Relaxed structures from a DFT study of atomic H adsorbed on Si-terminated TaSi2(10-12) precovered with 7.9 CH3 per nm²

They can include metastable forms and reference structures, such as a clean host or a free molecule. Learned potentials proposed many of the starting structures, and made any amorphous part.

A slab (C12H37Si60Ta27), relaxed in rev-vdW-DF2 with the first 45 atoms held:
136
Lattice="14.3049 0 0 -4.6427 10.6756 0 0 0 22.5" pbc="T T F"
Si 10.787 1.638 6
Si 6.519 2.264 6.038
Si -0.298 5.197 6
Si 9.74 5.822 6.038
Si 2.923 8.755 6
Si -1.344 9.381 6.038
Si 13.721 0.529 6.488
Si 2.636 4.087 6.488
Si 5.857 7.646 6.488
Ta 8.317 0.564 6.88
Si 4.068 1.101 6.86
Ta 11.538 4.123 6.88
Si 7.289 4.66 6.86
Ta 0.454 7.681 6.88
Si 10.509 8.218 6.86
Ta 0.257 3.004 7.31
Ta 3.478 6.563 7.31
Ta 6.698 10.121 7.31
Ta 1.67 0.107 7.74
Ta 4.891 3.665 7.74
Ta 8.112 7.224 7.74
Si 9.069 3.049 7.759
Si -2.015 6.607 7.759
Si 1.205 10.166 7.759
Si 12.182 1.921 8.132
Si 1.098 5.48 8.132
Si 4.319 9.038 8.132
Si 6.761 2.045 8.581
Si 2.493 2.671 8.62
Si 9.981 5.604 8.581
Si 5.714 6.229 8.62
Si -1.103 9.162 8.581
Si 8.935 9.788 8.62
Si 9.695 0.936 9.069
Si -1.389 4.494 9.069
Si 1.831 8.053 9.069
Si 0.042 1.508 9.442
Si 3.263 5.067 9.442
Si 6.483 8.625 9.442
Ta 4.291 0.971 9.461
Ta 7.512 4.53 9.461
Ta 10.733 8.088 9.461
Ta 10.536 3.411 9.891
Ta -0.548 6.97 9.891
Ta 2.672 10.528 9.891
Ta 4.065 7.618 10.243
Si 5.066 3.476 10.304
Ta 0.877 4.096 10.282
Si 8.261 7.04 10.324
Si -2.846 10.557 10.305
Ta 11.966 0.538 10.386
Si 8.146 2.326 10.673
Si 11.407 5.869 10.717
Si 0.312 9.412 10.688
Si 12.808 3.128 11.093
Si 1.682 6.649 11.133
Si 2.715 2.486 11.239
Si 5.915 6.015 11.236
Si 4.935 10.198 11.158
Si 9.044 9.613 11.478
Si 5.676 1.395 11.736
Si 8.855 4.944 11.799
Ta 3.493 4.983 11.94
Si -2.239 8.472 11.914
Ta 0.34 1.482 11.964
Ta 6.614 8.443 11.968
Si 10.287 1.882 12.062
Si -0.712 5.519 12.22
Si 2.482 9.002 12.191
Ta 3.323 0.25 12.295
Ta 6.535 3.798 12.393
Ta 9.75 7.309 12.402
Ta 7.943 0.829 12.774
Si 1.185 4.035 12.839
Ta 11.214 4.326 12.8
Si 4.245 7.403 12.819
Ta 0.101 8.009 12.907
Si 12.352 1.426 13.237
Si 4.143 2.795 13.234
Si -3.633 10.023 13.32
Si 7.393 6.408 13.392
Si 8.853 3.123 13.543
Si 0.948 10.384 13.516
H 6.511 9.428 13.618
Si 2.045 6.39 13.724
Si -2.281 6.703 13.755
Si 4.837 9.572 13.772
Si -0.818 3.445 13.949
H 6.059 4.206 14.417
H 9.54 7.747 14.537
C 6.432 5.261 14.643
C 8.67 7.075 14.759
H 7.59 0.882 14.865
H 10.818 4.375 14.888
H 5.495 5.771 14.918
C 6.511 0.509 14.995
C 11.977 0.715 14.979
C 3.593 2.407 15.048
C 9.871 3.748 15.041
H 7.657 10.343 15.043
H 10.906 0.769 15.22
H 2.557 2.754 15.172
C 0.262 8.161 15.234
C -3.663 10.004 15.239
H 3.629 1.339 15.311
H 7.973 7.758 15.275
H 5.976 1.38 15.389
H 7.058 5.117 15.535
C 2.493 5.972 15.541
H 9.046 6.331 15.468
H 0.766 0.358 15.563
H 10.214 2.877 15.617
H 3.268 5.194 15.55
H 1.24 8.501 15.607
H -0.487 8.881 15.608
C 4.793 9.081 15.632
H -2.653 9.745 15.596
H 12.538 1.286 15.731
H 9.263 4.392 15.691
C -2.387 6.72 15.675
H 0.07 7.208 15.741
H 9.92 9.33 15.721
H 4.229 2.959 15.761
C -0.458 3.432 15.827
H 5.406 8.186 15.827
H 1.982 10.428 15.784
H 3.756 8.858 15.925
H 10.943 6.344 16.007
H 0.234 2.623 16.109
H 0.013 4.386 16.106
H 1.628 5.613 16.115
H -1.618 6.041 16.071
H 2.884 6.863 16.055
H -2.224 7.705 16.127
H 5.154 9.899 16.274
H -1.382 3.329 16.416

A slab (C12H37Si60Ta27), relaxed in rev-vdW-DF2 with the first 45 atoms held:
136
Lattice="14.3049 0 0 -4.6427 10.6756 0 0 0 22.5" pbc="T T F"
Si 10.787 1.638 6
Si 6.519 2.264 6.038
Si -0.298 5.197 6
Si 9.74 5.822 6.038
Si 2.923 8.755 6
Si -1.344 9.381 6.038
Si 13.721 0.529 6.488
Si 2.636 4.087 6.488
Si 5.857 7.646 6.488
Ta 8.317 0.564 6.88
Si 4.068 1.101 6.86
Ta 11.538 4.123 6.88
Si 7.289 4.66 6.86
Ta 0.454 7.681 6.88
Si 10.509 8.218 6.86
Ta 0.257 3.004 7.31
Ta 3.478 6.563 7.31
Ta 6.698 10.121 7.31
Ta 1.67 0.107 7.74
Ta 4.891 3.665 7.74
Ta 8.112 7.224 7.74
Si 9.069 3.049 7.759
Si -2.015 6.607 7.759
Si 1.205 10.166 7.759
Si 12.182 1.921 8.132
Si 1.098 5.48 8.132
Si 4.319 9.038 8.132
Si 6.761 2.045 8.581
Si 2.493 2.671 8.62
Si 9.981 5.604 8.581
Si 5.714 6.229 8.62
Si -1.103 9.162 8.581
Si 8.935 9.788 8.62
Si 9.695 0.936 9.069
Si -1.389 4.494 9.069
Si 1.831 8.053 9.069
Si 0.042 1.508 9.442
Si 3.263 5.067 9.442
Si 6.483 8.625 9.442
Ta 4.291 0.971 9.461
Ta 7.512 4.53 9.461
Ta 10.733 8.088 9.461
Ta 10.536 3.411 9.891
Ta -0.548 6.97 9.891
Ta 2.672 10.528 9.891
Ta 4.064 7.618 10.243
Si 5.061 3.461 10.305
Ta 0.876 4.094 10.277
Si 8.262 7.04 10.325
Si -2.836 10.56 10.33
Ta 11.968 0.542 10.385
Si 8.146 2.331 10.675
Si 11.406 5.873 10.717
Si 0.299 9.418 10.696
Si 12.802 3.135 11.097
Si 1.684 6.65 11.134
Si 2.709 2.467 11.212
Si 5.913 6.009 11.241
Si 4.94 10.197 11.153
Si 9.048 9.611 11.467
Si 5.676 1.388 11.734
Si 8.851 4.942 11.802
Ta 3.481 4.972 11.946
Si -2.231 8.488 11.924
Ta 0.31 1.481 11.952
Ta 6.616 8.439 11.966
Si 10.285 1.886 12.059
Si -0.714 5.517 12.221
Si 2.494 8.99 12.181
Ta 3.332 0.269 12.363
Ta 6.533 3.792 12.405
Ta 9.757 7.311 12.403
Ta 7.952 0.826 12.766
Si 1.176 4.02 12.83
Ta 11.209 4.332 12.802
Si 4.249 7.391 12.819
Ta 0.109 8.003 12.91
Si 12.336 1.438 13.243
Si 4.15 2.787 13.178
Si -3.66 10.033 13.327
Si 7.403 6.416 13.397
Si 8.85 3.119 13.549
Si 0.994 10.36 13.512
H 6.518 9.427 13.612
Si 2.036 6.365 13.728
Si -2.272 6.704 13.758
Si 4.843 9.564 13.765
Si -0.821 3.443 13.95
H 6.06 4.219 14.429
H 3.082 0.769 14.542
H 9.562 7.735 14.549
C 6.436 5.274 14.645
C 3.376 1.855 14.682
C 8.683 7.072 14.764
H 7.623 0.856 14.861
H 10.809 4.384 14.889
H 5.498 5.787 14.913
C 6.546 0.481 14.998
C 11.926 0.745 14.985
H 2.439 2.358 14.963
C 9.867 3.751 15.045
H 7.578 10.366 15.06
H 10.852 0.824 15.206
C 0.27 8.164 15.24
C -3.791 9.991 15.241
H 7.993 7.758 15.284
H 6.019 1.356 15.396
H 4.061 1.831 15.541
H 3.155 5.046 15.538
H 7.057 5.135 15.541
C 2.488 5.922 15.54
H 9.05 6.32 15.468
H 0.87 0.358 15.593
H 10.216 2.885 15.625
H 1.256 8.48 15.614
H -0.463 8.901 15.615
C 4.801 9.075 15.626
H 9.6 9.521 15.628
H 12.488 1.306 15.743
H 9.255 4.393 15.693
C -2.366 6.691 15.68
H 0.056 7.215 15.745
H -2.925 9.469 15.674
C -0.448 3.418 15.827
H 5.439 8.199 15.823
H 2.026 10.401 15.788
H 3.77 8.82 15.913
H 10.949 6.357 16.016
H 3.015 6.761 16.02
H 0.2 2.571 16.101
H 0.075 4.343 16.106
H -1.626 5.968 16.053
H 1.604 5.697 16.153
H -2.148 7.655 16.153
H 5.134 9.903 16.27
H -1.372 3.358 16.422

A slab (C12H37Si60Ta27), relaxed in rev-vdW-DF2 with the first 45 atoms held:
136
Lattice="14.3049 0 0 -4.6427 10.6756 0 0 0 22.5" pbc="T T F"
Si 10.787 1.638 6
Si 6.519 2.264 6.038
Si -0.298 5.197 6
Si 9.74 5.822 6.038
Si 2.923 8.755 6
Si -1.344 9.381 6.038
Si 13.721 0.529 6.488
Si 2.636 4.087 6.488
Si 5.857 7.646 6.488
Ta 8.317 0.564 6.88
Si 4.068 1.101 6.86
Ta 11.538 4.123 6.88
Si 7.289 4.66 6.86
Ta 0.454 7.681 6.88
Si 10.509 8.218 6.86
Ta 0.257 3.004 7.31
Ta 3.478 6.563 7.31
Ta 6.698 10.121 7.31
Ta 1.67 0.107 7.74
Ta 4.891 3.665 7.74
Ta 8.112 7.224 7.74
Si 9.069 3.049 7.759
Si -2.015 6.607 7.759
Si 1.205 10.166 7.759
Si 12.182 1.921 8.132
Si 1.098 5.48 8.132
Si 4.319 9.038 8.132
Si 6.761 2.045 8.581
Si 2.493 2.671 8.62
Si 9.981 5.604 8.581
Si 5.714 6.229 8.62
Si -1.103 9.162 8.581
Si 8.935 9.788 8.62
Si 9.695 0.936 9.069
Si -1.389 4.494 9.069
Si 1.831 8.053 9.069
Si 0.042 1.508 9.442
Si 3.263 5.067 9.442
Si 6.483 8.625 9.442
Ta 4.291 0.971 9.461
Ta 7.512 4.53 9.461
Ta 10.733 8.088 9.461
Ta 10.536 3.411 9.891
Ta -0.548 6.97 9.891
Ta 2.672 10.528 9.891
Ta 4.065 7.618 10.243
Si 5.065 3.476 10.304
Ta 0.877 4.096 10.282
Si 8.261 7.04 10.324
Si -2.845 10.557 10.305
Ta 11.966 0.538 10.386
Si 8.146 2.326 10.673
Si 11.407 5.869 10.717
Si 0.312 9.412 10.688
Si 12.808 3.128 11.093
Si 1.682 6.649 11.133
Si 2.715 2.486 11.239
Si 5.915 6.014 11.236
Si 4.935 10.197 11.158
Si 9.044 9.613 11.478
Si 5.675 1.395 11.736
Si 8.855 4.943 11.799
Ta 3.493 4.983 11.94
Si -2.239 8.472 11.914
Ta 0.339 1.482 11.964
Ta 6.614 8.443 11.968
Si 10.286 1.882 12.061
Si -0.713 5.519 12.219
Si 2.482 9.001 12.191
Ta 3.323 0.25 12.295
Ta 6.535 3.798 12.394
Ta 9.75 7.309 12.402
Ta 7.943 0.829 12.773
Si 1.185 4.035 12.839
Ta 11.214 4.325 12.8
Si 4.245 7.403 12.819
Ta 0.101 8.009 12.907
Si 12.351 1.424 13.235
Si 4.143 2.795 13.234
Si -3.634 10.022 13.32
Si 7.393 6.407 13.393
Si 8.853 3.122 13.543
Si 0.948 10.384 13.516
H 6.511 9.426 13.618
Si 2.044 6.389 13.724
Si -2.28 6.701 13.756
Si 4.837 9.571 13.772
Si -0.817 3.441 13.948
H 6.062 4.204 14.419
H 9.543 7.743 14.538
C 6.431 5.26 14.643
C 8.671 7.072 14.76
H 7.59 0.882 14.865
H 10.819 4.371 14.888
H 5.493 5.768 14.917
C 6.511 0.508 14.995
C 11.971 0.716 14.978
C 3.589 2.4 15.045
C 9.871 3.745 15.041
H 7.653 10.344 15.046
H 10.899 0.768 15.213
H 2.553 2.748 15.169
C 0.26 8.163 15.234
C -3.671 10 15.238
H 3.621 1.33 15.303
H 7.976 7.755 15.277
H 5.975 1.38 15.388
H 7.057 5.119 15.536
C 2.492 5.974 15.542
H 9.047 6.327 15.468
H 0.782 0.357 15.565
H 10.213 2.874 15.618
H 3.253 5.183 15.554
H 1.239 8.502 15.607
H -0.487 8.884 15.607
C 4.792 9.081 15.632
H -2.671 9.713 15.602
H 12.527 1.29 15.731
H 9.264 4.39 15.691
C -2.382 6.709 15.675
H 0.066 7.211 15.741
H 9.89 9.344 15.712
H 4.225 2.947 15.762
C -0.451 3.418 15.826
H 5.401 8.184 15.827
H 1.982 10.427 15.784
H 3.754 8.861 15.925
H 10.948 6.333 16.008
H 2.9 6.861 16.048
H 0.222 2.592 16.102
H 0.044 4.359 16.106
H 1.622 5.635 16.122
H -1.613 6.027 16.066
H -2.217 7.691 16.133
H 5.156 9.897 16.273
H -1.375 3.334 16.418

A slab (C12H37Si60Ta27), relaxed in rev-vdW-DF2 with the first 45 atoms held:
136
Lattice="14.3049 0 0 -4.6427 10.6756 0 0 0 22.5" pbc="T T F"
Si 10.787 1.638 6
Si 6.519 2.264 6.038
Si -0.298 5.197 6
Si 9.74 5.822 6.038
Si 2.923 8.755 6
Si -1.344 9.381 6.038
Si 13.721 0.529 6.488
Si 2.636 4.087 6.488
Si 5.857 7.646 6.488
Ta 8.317 0.564 6.88
Si 4.068 1.101 6.86
Ta 11.538 4.123 6.88
Si 7.289 4.66 6.86
Ta 0.454 7.681 6.88
Si 10.509 8.218 6.86
Ta 0.257 3.004 7.31
Ta 3.478 6.563 7.31
Ta 6.698 10.121 7.31
Ta 1.67 0.107 7.74
Ta 4.891 3.665 7.74
Ta 8.112 7.224 7.74
Si 9.069 3.049 7.759
Si -2.015 6.607 7.759
Si 1.205 10.166 7.759
Si 12.182 1.921 8.132
Si 1.098 5.48 8.132
Si 4.319 9.038 8.132
Si 6.761 2.045 8.581
Si 2.493 2.671 8.62
Si 9.981 5.604 8.581
Si 5.714 6.229 8.62
Si -1.103 9.162 8.581
Si 8.935 9.788 8.62
Si 9.695 0.936 9.069
Si -1.389 4.494 9.069
Si 1.831 8.053 9.069
Si 0.042 1.508 9.442
Si 3.263 5.067 9.442
Si 6.483 8.625 9.442
Ta 4.291 0.971 9.461
Ta 7.512 4.53 9.461
Ta 10.733 8.088 9.461
Ta 10.536 3.411 9.891
Ta -0.548 6.97 9.891
Ta 2.672 10.528 9.891
Si 5.057 3.456 10.299
Ta 0.881 4.088 10.293
Si 8.292 7.013 10.326
Ta 4.074 7.627 10.264
Si -2.825 10.546 10.295
Ta 11.958 0.524 10.387
Si 8.139 2.327 10.662
Si 11.401 5.867 10.721
Si 0.307 9.416 10.696
Si 12.819 3.112 11.092
Si 1.681 6.65 11.141
Si 2.782 2.515 11.16
Si 5.895 6.003 11.2
Si 4.93 10.226 11.178
Si 9.057 9.577 11.401
Si 5.639 1.389 11.725
Si 8.883 4.909 11.791
Ta 3.484 4.978 11.947
Si -2.237 8.441 11.92
Ta 0.402 1.474 11.991
Si 10.275 1.868 12.045
Ta 6.627 8.473 11.973
Si -0.728 5.532 12.201
Si 2.494 9.014 12.224
Ta 3.243 0.284 12.325
Ta 6.528 3.793 12.376
Ta 9.701 7.296 12.525
Ta 7.894 0.855 12.761
Ta 11.217 4.302 12.792
Si 4.272 7.346 12.839
Si 1.128 4.084 12.857
Ta 0.112 8.021 12.912
Si 12.364 1.198 13.128
Si 7.288 6.302 13.164
H 1.85 1.359 13.251
Si 4.164 2.817 13.261
Si -3.712 9.844 13.29
Si 8.856 3.114 13.534
Si 0.894 10.417 13.522
Si 2.015 6.372 13.739
Si 4.704 9.549 13.722
Si -2.25 6.637 13.781
Si -0.857 3.269 13.912
H 6.238 4.224 14.487
C 6.575 5.304 14.647
H 7.36 9.956 14.735
C 11.965 0.379 14.809
H 7.567 0.92 14.842
C 9.243 7.414 14.827
H 10.875 4.263 14.875
C 6.489 0.548 14.983
C 9.873 3.731 15.032
H 5.658 5.8 15
H 8.37 8.052 15.048
C 3.666 2.548 15.109
H 10.967 0.667 15.168
H 2.619 2.867 15.23
C 0.269 8.212 15.237
C -3.524 10.098 15.174
H 9.021 6.427 15.261
H 1.421 0.463 15.352
H 5.964 1.422 15.383
H 3.744 1.502 15.438
H 10.069 7.807 15.424
H 12.717 0.694 15.547
H 7.304 5.234 15.466
H 10.147 2.859 15.646
H 9.315 4.45 15.648
H 3.314 5.292 15.589
C 2.433 5.949 15.56
H 1.235 8.597 15.597
H -0.507 8.9 15.615
C 4.709 9.134 15.608
H -2.732 9.438 15.562
C -2.2 6.498 15.695
H 9.858 9.894 15.734
C -0.509 3.084 15.787
H 4.289 3.173 15.77
H 0.129 7.256 15.753
H 5.511 8.418 15.848
H 1.971 10.469 15.772
H 3.748 8.678 15.889
H 0.183 2.255 15.995
H -1.347 5.855 15.956
H 1.596 5.43 16.051
H 11.188 6.018 16.059
H 2.649 6.856 16.142
H -0.05 4.009 16.165
H -2.075 7.449 16.227
H 4.852 10.037 16.22
H 12.867 2.916 16.353

A slab (C12H37Si60Ta27), relaxed in rev-vdW-DF2 with the first 45 atoms held:
136
Lattice="14.3049 0 0 -4.6427 10.6756 0 0 0 22.5" pbc="T T F"
Si 10.787 1.638 6
Si 6.519 2.264 6.038
Si -0.298 5.197 6
Si 9.74 5.822 6.038
Si 2.923 8.755 6
Si -1.344 9.381 6.038
Si 13.721 0.529 6.488
Si 2.636 4.087 6.488
Si 5.857 7.646 6.488
Ta 8.317 0.564 6.88
Si 4.068 1.101 6.86
Ta 11.538 4.123 6.88
Si 7.289 4.66 6.86
Ta 0.454 7.681 6.88
Si 10.509 8.218 6.86
Ta 0.257 3.004 7.31
Ta 3.478 6.563 7.31
Ta 6.698 10.121 7.31
Ta 1.67 0.107 7.74
Ta 4.891 3.665 7.74
Ta 8.112 7.224 7.74
Si 9.069 3.049 7.759
Si -2.015 6.607 7.759
Si 1.205 10.166 7.759
Si 12.182 1.921 8.132
Si 1.098 5.48 8.132
Si 4.319 9.038 8.132
Si 6.761 2.045 8.581
Si 2.493 2.671 8.62
Si 9.981 5.604 8.581
Si 5.714 6.229 8.62
Si -1.103 9.162 8.581
Si 8.935 9.788 8.62
Si 9.695 0.936 9.069
Si -1.389 4.494 9.069
Si 1.831 8.053 9.069
Si 0.042 1.508 9.442
Si 3.263 5.067 9.442
Si 6.483 8.625 9.442
Ta 4.291 0.971 9.461
Ta 7.512 4.53 9.461
Ta 10.733 8.088 9.461
Ta 10.536 3.411 9.891
Ta -0.548 6.97 9.891
Ta 2.672 10.528 9.891
Si 5.056 3.463 10.3
Ta 0.879 4.098 10.281
Si 8.29 7.049 10.343
Ta 4.071 7.624 10.254
Si -2.85 10.543 10.314
Ta 11.968 0.536 10.391
Si 8.144 2.326 10.669
Si 11.407 5.877 10.726
Si 0.308 9.411 10.69
Si 12.81 3.136 11.096
Si 1.682 6.651 11.134
Si 2.712 2.485 11.243
Si 5.894 6 11.198
Si 4.926 10.214 11.163
Si 9.048 9.595 11.503
Si 5.669 1.39 11.731
Si 8.88 4.928 11.796
Ta 3.492 4.982 11.941
Ta 0.335 1.483 11.959
Si -2.272 8.469 11.986
Ta 6.595 8.467 11.962
Si 10.285 1.884 12.056
Si -0.714 5.528 12.22
Si 2.476 9.008 12.191
Ta 3.324 0.252 12.298
Ta 6.534 3.796 12.374
Ta 9.715 7.298 12.55
Ta 7.934 0.843 12.774
Si 1.184 4.036 12.836
Ta 11.218 4.322 12.804
Si 4.238 7.414 12.829
Ta 0.103 8.016 12.909
Si 12.345 1.41 13.232
Si 4.156 2.804 13.234
Si 7.274 6.308 13.169
Si -3.627 10.061 13.352
Si 8.859 3.125 13.542
Si 0.947 10.39 13.518
H 6.493 9.456 13.604
Si 2.045 6.39 13.726
Si -2.253 6.665 13.794
Si 4.824 9.584 13.775
Si -0.806 3.414 13.947
H 6.241 4.221 14.493
C 6.553 5.309 14.649
C 9.211 7.466 14.81
H 7.589 0.908 14.856
H 10.861 4.323 14.877
C 6.512 0.527 14.988
C 11.935 0.727 14.975
C 3.614 2.424 15.049
C 9.862 3.784 15.034
H 5.622 5.792 14.982
H 8.353 8.145 14.962
H 7.586 10.347 15.063
H 10.861 0.812 15.196
H 2.579 2.773 15.178
C 0.288 8.198 15.234
H 3.652 1.358 15.321
H 8.942 6.515 15.299
C -3.555 10.155 15.259
H 5.974 1.397 15.381
H 10.037 7.863 15.404
H 1.386 0.509 15.504
H 7.269 5.258 15.482
C 2.491 5.975 15.543
H 9.292 4.519 15.619
H 3.272 5.201 15.554
H 1.262 8.56 15.596
H -0.474 8.902 15.614
C 4.795 9.099 15.634
H 12.495 1.295 15.728
H 10.134 2.934 15.677
C -2.227 6.553 15.71
H 0.125 7.245 15.747
H -2.798 9.471 15.67
H 9.787 9.945 15.744
H 4.254 2.98 15.754
C -0.415 3.337 15.819
H 5.455 8.239 15.829
H 1.993 10.452 15.782
H 3.77 8.826 15.926
H -1.389 5.907 16.004
H 0.17 2.437 16.064
H 0.182 4.213 16.11
H 1.626 5.613 16.117
H 11.147 6.094 16.067
H 2.877 6.867 16.057
H -2.099 7.514 16.225
H 5.115 9.935 16.274
H -1.334 3.336 16.426

A slab (C12H36Si60Ta27), relaxed in rev-vdW-DF2 with the first 45 atoms held:
135
Lattice="14.3049 0 0 -4.6427 10.6756 0 0 0 22.5" pbc="T T F"
Si 10.787 1.638 6
Si 6.519 2.264 6.038
Si -0.298 5.197 6
Si 9.74 5.822 6.038
Si 2.923 8.755 6
Si -1.344 9.381 6.038
Si 13.721 0.529 6.488
Si 2.636 4.087 6.488
Si 5.857 7.646 6.488
Ta 8.317 0.564 6.88
Si 4.068 1.101 6.86
Ta 11.538 4.123 6.88
Si 7.289 4.66 6.86
Ta 0.454 7.681 6.88
Si 10.509 8.218 6.86
Ta 0.257 3.004 7.31
Ta 3.478 6.563 7.31
Ta 6.698 10.121 7.31
Ta 1.67 0.107 7.74
Ta 4.891 3.665 7.74
Ta 8.112 7.224 7.74
Si 9.069 3.049 7.759
Si -2.015 6.607 7.759
Si 1.205 10.166 7.759
Si 12.182 1.921 8.132
Si 1.098 5.48 8.132
Si 4.319 9.038 8.132
Si 6.761 2.045 8.581
Si 2.493 2.671 8.62
Si 9.981 5.604 8.581
Si 5.714 6.229 8.62
Si -1.103 9.162 8.581
Si 8.935 9.788 8.62
Si 9.695 0.936 9.069
Si -1.389 4.494 9.069
Si 1.831 8.053 9.069
Si 0.042 1.508 9.442
Si 3.263 5.067 9.442
Si 6.483 8.625 9.442
Ta 4.291 0.971 9.461
Ta 7.512 4.53 9.461
Ta 10.733 8.088 9.461
Ta 10.536 3.411 9.891
Ta -0.548 6.97 9.891
Ta 2.672 10.528 9.891
Si 5.063 3.464 10.305
Ta 0.874 4.09 10.272
Si 8.275 7.017 10.316
Ta 4.064 7.618 10.25
Si -2.825 10.556 10.322
Ta 11.97 0.535 10.394
Si 8.144 2.332 10.669
Si 11.405 5.871 10.715
Si 0.3 9.415 10.697
Si 12.806 3.131 11.099
Si 1.684 6.646 11.136
Si 2.706 2.467 11.211
Si 4.947 10.208 11.163
Si 5.916 6.026 11.251
Si 9.09 9.603 11.406
Si 5.671 1.394 11.728
Si 8.853 4.936 11.799
Ta 0.318 1.471 11.945
Ta 3.478 4.967 11.947
Si -2.224 8.481 11.925
Ta 6.666 8.455 11.979
Si 10.272 1.874 12.051
Si -0.713 5.51 12.216
Si 2.527 8.991 12.2
Ta 3.33 0.268 12.359
Ta 6.529 3.799 12.403
Ta 9.746 7.312 12.397
Ta 7.932 0.835 12.756
Si 1.148 4.003 12.832
Ta 11.206 4.323 12.794
Si 4.269 7.33 12.827
Ta 0.124 7.999 12.913
Si 12.322 1.234 13.159
Si 4.143 2.782 13.177
Si -3.659 10.021 13.317
Si 7.413 6.422 13.413
Si 8.847 3.12 13.543
Si 0.989 10.368 13.504
Si 1.989 6.308 13.728
Si 4.772 9.525 13.718
Si -2.26 6.679 13.753
Si -0.871 3.279 13.895
H 6.031 4.242 14.423
H 3.082 0.774 14.551
H 9.602 7.686 14.569
C 3.368 1.861 14.686
C 6.443 5.278 14.655
C 8.718 7.029 14.778
H 7.371 10.004 14.775
C 11.96 0.426 14.855
H 7.614 0.864 14.854
H 10.826 4.33 14.896
H 5.523 5.811 14.946
C 6.535 0.498 14.991
H 2.428 2.363 14.961
C 9.882 3.701 15.048
H 10.957 0.69 15.22
C 0.285 8.168 15.24
C -3.754 9.938 15.231
H 8.05 7.702 15.342
H 6.011 1.378 15.38
H 9.086 6.243 15.444
H 4.052 1.848 15.547
H 3.163 5.035 15.534
H 7.073 5.107 15.54
C 2.419 5.846 15.54
H 0.967 0.291 15.613
H 12.711 0.756 15.586
H 10.235 2.81 15.588
H 1.269 8.498 15.606
H -0.455 8.898 15.613
C 4.715 9.089 15.603
H -2.904 9.364 15.627
H 9.624 9.502 15.624
H 9.287 4.321 15.733
C -2.329 6.639 15.674
C -0.53 3.173 15.777
H 0.086 7.219 15.752
H 2.008 10.423 15.786
H 5.46 8.316 15.851
H 3.72 8.699 15.866
H 0.194 2.382 16.026
H -1.591 5.897 16.015
H 10.989 6.308 16.02
H -0.109 4.13 16.121
H 1.531 5.506 16.093
H 2.839 6.706 16.083
H -2.091 7.589 16.167
H 4.909 9.974 16.227
H 12.848 2.99 16.342
